When the dissociation of adsorbed CH2NH into adsorbed CHNH and H on Mo(111) is calculated with optB88-vdW//rev-vdW-DF2 (remark: the same calculation in rev-vdW-DF2 missed its lab check), the E_a from the adsorbed reactant is 0.61 eV and the transition-state level on the energy profile, with the gas-phase reactant as zero is -1.72 eV.
We ran RPBE//rev-vdW-DF2 on the reaction SiH3OC(CH3)(CHC(CH3)(O))* → SiH2OC(CH3)(CHC(CH3)(O))* + H* on Co/Si-terminated CoSi(100) (remark: a lower, chelated state may have been missed; it probably has a faster way to split) and found that its E_a from the adsorbed reactant is 0.12 eV.
When the reaction NO* → N* + O* on Ni/Si-terminated NiSi(010) (axes b < a < c) is calculated with rev-vdW-DF2 (remark: this method missed its lab check), the E_a from the adsorbed reactant is 0.23 eV.
We ran RPBE//rev-vdW-DF2 on the reaction Ru(acac)3* → Ru(CH3C(O)CHC(CH2)O)(acac)2* + H* on Ru(0001) precovered with 0.6 acac per nm² (1.59 nm² cell, acac: acetylacetonate) (remark: the reactant is unbound in this method, so this means little) and found that its E_a from the adsorbed reactant is 0.21 eV.
When the elementary reaction SiI4* → SiI3* + I* on Si-terminated MoSi2(112) (tetragonal phase) at a preadsorbed Si coverage of 7.3 nm⁻² (slab area 1.24 × 10⁻¹⁴ cm² per cell) is calculated with r²SCAN+rVV10//rev-vdW-DF2 (remark: the same calculation in rev-vdW-DF2 missed its lab check on clean surfaces' barriers; the search may have missed a lower arrangement of the layer), the E_a from the adsorbed reactant is 0.55 eV and the transition-state level on the energy profile, with the gas-phase reactant as zero is -0.32 eV.
When the reaction CH3NCH2* → CH3NCH* + H* on W(110) is calculated with RPBE//rev-vdW-DF2, the E_a from the adsorbed reactant is 0.29 eV and the transition-state level on the energy profile, with the gas-phase reactant as zero is -1.49 eV.
When the surface reaction C2H5_ads → CH3_ads + CH2_ads on NbSi2(10-12), Si termination is calculated with RPBE//rev-vdW-DF2 (remark: the surface itself rearranges), the E_a from the adsorbed reactant is 1.98 eV.
When the reaction CH3OH* → CH2OH* + H* on Si-terminated C49-TiSi2(021) (axes a < c < b) is calculated with rev-vdW-DF2 (remark: this method missed its lab check), the E_a from the adsorbed reactant is 1.24 eV and the transition-state level on the energy profile, with the gas-phase reactant as zero is 0.74 eV.
We ran optB88-vdW//rev-vdW-DF2 on the ligand dissociation step Ir(hfac)(CO)2(a) → Ir(CO)2(a) + hfac(a) at the (211) face of Ir (hfac: hexafluoroacetylacetonate) (remark: the same calculation in rev-vdW-DF2 missed its lab check) and found that its E_a from the adsorbed reactant is 0.26 eV and its transition-state level on the energy profile, with the gas-phase reactant as zero is -3.86 eV.
When SiClF2* -> SiClF* + F* on IrSi(011) with Si termination, in the b < a < c setting is calculated with RPBE//rev-vdW-DF2, the E_a from the adsorbed reactant is 0.35 eV.
We ran r²SCAN+rVV10//rev-vdW-DF2 on the reaction PtCl2(CO)2* → PtCl2(CO)* + CO* on Si-terminated PtSi(011) (axes b < a < c) (remark: the same calculation in rev-vdW-DF2 missed its lab check; a pose with a barely broken bond is lower; it probably has a faster way to split; only an estimate, as no saddle converged) and found that its E_a from the adsorbed reactant is 0.07 eV.
We ran RPBE//rev-vdW-DF2 on the surface reaction cyclo[CH(O)CH2CH2CHCHCH2CH2CH](ads) → cyclo[CCH2CH2CH(O)CHCH2CH2CH](ads) + H(ads) on Rh(111) and found that its E_a from the adsorbed reactant is 0.46 eV.
We ran optB88-vdW//rev-vdW-DF2 on the CH2NH* ⟶ CH2* + NH* dissociation on the mixed Ru/Si-terminated (110) facet of RuSi (CsCl type) (remark: the same calculation in rev-vdW-DF2 missed its lab check) and found that its E_a from the adsorbed reactant is 1.43 eV and its transition-state level on the energy profile, with the gas-phase reactant as zero is 0.24 eV.
We ran rev-vdW-DF2 on the CH3CH(O)CH2N(CH2)CH2* → CH3CH(O)CH2NCH2* + CH2* reaction on nickel-terminated δ-Ni2Si(100) (axes b < a < c) (remark: this method missed its lab check) and found that its E_a from the adsorbed reactant is 1.31 eV.
When H elimination from adsorbed cyclo[C(CHC)CCHCHCH] to adsorbed cyclo[C(CHC)CCCHCH] plus adsorbed H on the Al-terminated RuAl(100) surface is calculated with rev-vdW-DF2 (remark: this method missed its lab check), the E_a from the adsorbed reactant is 1.53 eV.
When H atom transfer from adsorbed SiH3Cl to the Si-terminated CoSi2(111) surface, leaving SiH2Cl* is calculated with optB88-vdW//rev-vdW-DF2 (remark: the same calculation in rev-vdW-DF2 missed its lab check; DFT didn't follow the whole path), the E_a from the adsorbed reactant is 0.39 eV and the transition-state level on the energy profile, with the gas-phase reactant as zero is 0.02 eV.
We ran optB88-vdW//rev-vdW-DF2 on decomposition of adsorbed Ni(C2H4)Cl to adsorbed NiCl and adsorbed C2H4 on Al/Ni-terminated NiAl(110) (remark: the same calculation in rev-vdW-DF2 missed its lab check; only an estimate, as no saddle converged) and found that its E_a from the adsorbed reactant is 0.88 eV.
When CH3C(CH)O(ads) → CH3CCH(ads) + O(ads) on CoAl(110) with mixed Al/Co termination is calculated with r²SCAN+rVV10//rev-vdW-DF2 (remark: the same calculation in rev-vdW-DF2 missed its lab check; the slab's lower magnetic state isn't used), the E_a from the adsorbed reactant is 0.10 eV.
When the reaction Ti(N(CH3)2)(NH)* → Ti(N(CH3)2)* + NH* on N/Ti-terminated TiN(100) is calculated with optB88-vdW//rev-vdW-DF2 (remark: the same calculation in rev-vdW-DF2 missed its lab check; the saddle has no imaginary mode on a rigid slab), the E_a from the adsorbed reactant is 2.62 eV.
When H elimination from adsorbed cyclo[CH2CH2CH2CH2CH] to adsorbed cyclo[CH2CH2CH2CHCH] plus adsorbed H on the Si-terminated NiSi2(111) surface is calculated with rev-vdW-DF2 (remark: this method missed its lab check), the E_a from the adsorbed reactant is 1.52 eV.
We ran optB88-vdW//rev-vdW-DF2 on the dissociation of adsorbed BHCl into adsorbed BCl and H on Ni(111) (remark: the same calculation in rev-vdW-DF2 missed its lab check) and found that its E_a from the adsorbed reactant is 0.07 eV.
We ran rev-vdW-DF2 on the reaction cyclo[CH2CH2CHCHCH]* → CpH* + H* on Al-terminated θ-CuAl2(001) (remark: this method missed its lab check) and found that its E_a from the adsorbed reactant is 1.09 eV.
When bond scission in CH3* yielding CH2* + H* on Si-terminated HfSi(210) (axes chosen so that b < c < a) is calculated with r²SCAN+rVV10//rev-vdW-DF2 (remark: the same calculation in rev-vdW-DF2 missed its lab check), the E_a from the adsorbed reactant is 0.91 eV.
When the reaction CH2CNHC* → CH2CNC* + H* on Co(0001) is calculated with optB88-vdW//rev-vdW-DF2 (remark: the same calculation in rev-vdW-DF2 missed its lab check), the E_a from the adsorbed reactant is 1.21 eV.
We ran rev-vdW-DF2 on AlClF2(ads) → AlClF(ads) + F(ads) on IrAl(110) with mixed Al/Ir termination (remark: this method missed its lab check) and found that its E_a from the adsorbed reactant is 0.75 eV and its transition-state level on the energy profile, with the gas-phase reactant as zero is -1.46 eV.
When the surface reaction SiCl3N(CH3)2_ads → N(CH3)2_ads + SiCl3_ads on TaSi2(10-12), Si termination is calculated with rev-vdW-DF2 (remark: this method missed its lab check), the E_a from the adsorbed reactant is 1.18 eV and the transition-state level on the energy profile, with the gas-phase reactant as zero is 0.45 eV.
When the transfer of one hydrogen atom from adsorbed Mo(NH2)F5 to the Mo/N-terminated β-Mo2N(001) surface to leave adsorbed Mo(NH)F5 is calculated with rev-vdW-DF2 (remark: this method missed its lab check), the E_a from the adsorbed reactant is 1.20 eV.
When the reaction AlH2(CH3)* → AlH2* + CH3* on Al-terminated γ-TiAl(110) is calculated with rev-vdW-DF2 (remark: this method missed its lab check), the E_a from the adsorbed reactant is 0.95 eV and the transition-state level on the energy profile, with the gas-phase reactant as zero is -1.08 eV.
When the reaction Si(CH3)(OC(CH3)(CHC(CH3)(O)))* → acac* + SiCH3* on Cu(111) (acac: acetylacetonate) is calculated with r²SCAN+rVV10//rev-vdW-DF2 (remark: the same calculation in rev-vdW-DF2 missed its lab check), the E_a from the adsorbed reactant is 0.61 eV.
We ran optB88-vdW//rev-vdW-DF2 on the reaction Rh(cyclo[CCHCHCHCH])(CO)2* → Rh(CO)2* + cyclo[CCHCHCHCH]* on Si-terminated MnP-type RhSi(011) (axes b < a < c) (remark: the same calculation in rev-vdW-DF2 missed its lab check) and found that its E_a from the adsorbed reactant is 0.57 eV.
When the reaction MoCp2* → Mo(cyclo[CCHCHCHCH])(Cp)* + H* on Si-terminated Mo3Si(110) is calculated with rev-vdW-DF2 (remark: this method missed its lab check), the E_a from the adsorbed reactant is 0.41 eV.